DFT results

DFT-LDA run on B2 NiMn (space group Pm-3m, cubic), Sn_Mn, 1 in 16 finished: density of electronic states g(E) within roughly 0.4 eV on either side of the Fermi level = 0.700 states/eV per atom, DOS spin polarization near EF = -39.56 %, largest atomic spin magnetic moment = 3.771 μ_B